First-principles data

copper cadmium aluminum telluride CuCdAlTe3 (#8) by r²SCAN+rVV10 with HSE06 band edges => p-type pinning level above the valence band edge -0.10 eV, n-type pinning energy below the conduction band minimum 0.81 eV